Computed values

MAB phase manganese aluminum boride, (010) surface; RPBE; adsorption energy of C by RPBE: 1.42 eV